First-principles data

At the PBEsol level, monoclinic ordered Cd0.5Hg0.5Te (space group Cm) shows an a of 15.24 angstrom, a cell parameter along the b axis of 4.602 angstrom, a c-axis lattice parameter of 7.955 angstrom, a density ρ of 6.869 g/cm³, an average distance from each atom to its closest neighbor of 2.812 angstrom and a β (conventional cell) of 100.1 deg.
According to PBE+D3(BJ), a two-dimensional (2D) nanosheet of monoclinic ordered Hf0.5Zr0.5Se2 (space group P21/m) (thickness 1 layer) has an electron affinity of 5.08 eV.
At the HSE06@PBE level, the (110) surface of SiSn (space group F-43m) (6.4 Å film, hydrogen-capped) shows a computed lowest direct band-gap energy E_dir of 2.039 eV.
At the PBEsol level, monoclinic ordered Sn0.5Ge1.5SiN4 (space group Pm) shows an a of 7.968 angstrom, a cell parameter along the b axis of 3.076 angstrom and a c-axis lattice parameter of 8.070 angstrom.
According to PET-OMat-S (machine-learned potential), the (110) surface of CrS2 (space group I-42d) (5.4 Å film) (remark: doubtful: the cells may differ in a second way, such as a distortion that only some of them made, so their differences needn't come from the stated change) has a surface energy of -0.07 J m⁻².
According to revPBE, GaP(110) (film thickness 3.8 Å) has an electron affinity of 3.49 eV. Experimentally, it has an electron affinity of 3.45 eV (single crystal, (110) face, cleaved surface, approximate preliminary value, photoemission).
According to LDA, a two-dimensional (2D) nanosheet of hexagonal GaS (space group P-6m2) (2L) has a computed lowest direct band-gap energy E_dir of 2.076 eV. Experiment gives bulk GaS (P63/mmc) a smallest direct gap of 2.8 eV (298 K, approximate one-photon absorption edge).
At the r²SCAN level, monoclinic HgPb2Sn(010) (space group Cm) (film thickness 5.1 Å) shows an E_vac − EF of 4.08 eV.
At the PBE level, a (110) thin film of ZrS (t ≈ 8 Å, outermost S atoms replaced with O) shows a computed band gap of 0.00 eV.
At the PBEsol level, the (11-20) surface of TiW3Al2C2 (space group P3m1) (4.5 Å film) shows a surface energy of 2.84 J m⁻².
At the HSE06@PBE level, a two-dimensional (2D) nanosheet of monoclinic ordered GeS0.5Se0.5 (space group P21/m) (2L) shows an electron affinity of 3.23 eV.
According to PBEsol, hexagonal HfWN2(11-20) (space group P-6m2) (film thickness 4.4 Å) has a surface energy of 2.82 J m⁻².
At the PBE+rVV10L level, a (11-20) thin film of YB2 (thickness t ≈ 12 Å) shows an average DOS within approximately ±0.2 eV of the Fermi level of 0.375 states/eV per atom.
At the PBEsol level, Hf2Zr2CN3 (space group R3m) shows an average DOS within approximately ±0.4 eV of the Fermi level of 0.284 states/eV per atom.
According to HSE06@PBE, a two-dimensional (2D) nanosheet of rhombohedral Hf2ZrS6 (space group R-3) (thickness 1 layer) has a computed band gap of 2.14 eV.
At the PBE level, monoclinic HfGeSi4N8 (space group Pm) (remark: doubtful: it includes the strain energy of another functional's geometry) shows a formation energy referenced to the Pm phases of GeSi2N4 and HfSi2N4 of 17.68 meV atom⁻¹.
According to PBEsol, a neutral missing N atom (site 1 of 2) in rhombohedral Li16Nb2N8O (space group R-3) (relative to the pure elements, supercell of 27 atoms) (remark: doubtful: it includes the strain energy of another functional's geometry) has a formation enthalpy of 4.29 eV.
According to PBE+D3(BJ), substitutional As on the S site (next to 3 Zr) in hexagonal ZrMoS4 (space group P-6m2) (sublattice concentration 1/16) has an a of 3.315 angstrom, a c-axis lattice parameter of 12.18 angstrom, an average bond length at the dopant site (3 nearest neighbors) of 2.772 angstrom and a relative change in mean atomic volume of 0.026 %.
At the r²SCAN level, a (010)-oriented surface of iridarsenite (IrAs2) (film thickness 12.2 Å) shows an average distance from each atom to its closest neighbor of 2.409 angstrom, a slab thickness between the outermost nuclei of 10.90 angstrom and a min. internuclear distance of 2.306 angstrom.
At the MACE-MPA-0 (machine-learned potential) level, a neutral missing Hg atom in tetragonal HgZnSiSe4 (space group I-4) (relative to the pure elements, supercell of 35 atoms) shows a formation enthalpy of 0.82 eV.
According to revPBE, tetragonal La6In8GaGe (space group I4/m) (remark: doubtful: it includes the strain energy of another functional's geometry) has a formation energy referenced to the I4/mcm phases of La3In4Ge and La3In4Ga of -9.328 meV atom⁻¹.
According to PET-OMat-S (machine-learned potential), trigonal Sn3SeTe2(11-20) (space group P-3m1) (film thickness 4.4 Å) has a surface energy of 0.14 J m⁻².
According to r²SCAN, tetragonal LaGe2NbO8 (space group I-4m2) has a bulk modulus of 178 GPa.
According to PET-OMat-S (machine-learned potential), trigonal Ge4Si3C(11-20) (space group P3m1) (film thickness 9.4 Å) has a surface energy of 0.50 J m⁻².